DFT results

We ran r2SCAN, from the optical spectrum on Pt<sub>4</sub>Au<sub>5</sub> (I4/mmm) and found that its plasma energy of the free electrons is 6.27 eV. We ran r2SCAN, from the optical spectrum on CuAl2-type Ta<sub>2</sub>Ni and found that its plasma energy of the free electrons is 3.94 eV. We ran r2SCAN, from the optical spectrum on LiCa<sub>3</sub>Sb (Cmcm) and found that its plasma energy of the free electrons is 2.59 eV. We ran r2SCAN, from the optical spectrum on ZrIr (Cmcm) and found that its plasma energy of the free electrons is 4.27 eV. We ran r2SCAN, from the optical spectrum on Sm<sub>9</sub>Ga<sub>4</sub> (I4/m) and found that its plasma energy of the free electrons is 1.87 eV. When In3SbTe2 (Immm) is calculated with r2SCAN+rVV10, from the optical spectrum, the plasma energy of the free electrons is 5.85 eV. We ran r2SCAN, from the optical spectrum on CaLaGe2 (Amm2) and found that its plasma energy of the free electrons is 2.80 eV. We ran r2SCAN+rVV10, from the optical spectrum on Ta<sub>7</sub>Mo (P4/mmm) and found that its plasma energy of the free electrons is 7.71 eV. When L10 MnGa (P4/mmm) (wavelength: 633, thickness: 10) is calculated with r2SCAN, from the optical spectrum, the plasma energy of the free electrons is 6.03 eV. When La-4310 (I4/mmm) is calculated with r2SCAN, from the optical spectrum, the plasma energy of the free electrons is 2.28 eV. When AlB2-type NbB2 (P6/mmm) is calculated with r2SCAN, from the optical spectrum, the plasma energy of the free electrons is 8.66 eV. We ran r2SCAN+rVV10, from the optical spectrum on Sc<sub>4</sub>GaTe<sub>3</sub> (P2/c) and found that its plasma energy of the free electrons is 2.87 eV. We ran r2SCAN+rVV10, from the optical spectrum on Y2SnSb (Cmcm) and found that its plasma energy of the free electrons is 2.63 eV. When PrCu2Sn2 (P4/nmm) (wavelength: 500, thickness: 10) is calculated with r2SCAN, from the optical spectrum, the plasma energy of the free electrons is 4.59 eV. We ran r2SCAN, from the optical spectrum on tetragonal diplatinum silicide (wavelength: 633, thickness: 10) and found that its plasma energy of the free electrons is 7.42 eV. When dichromium carbide (P-31m) (wavelength: 633, thickness: 10) is calculated with PBEsol, from the optical spectrum, the plasma energy of the free electrons is 3.98 eV.